N₅Ta₄ (I4/m), Beᵢ by r2SCAN => Be Bader charge 1.74 e, magnetic moment on the Be atom 0 μB, defect relaxation volume 2.1 Å^3, shortest Be-N interatomic distance 1.72 Å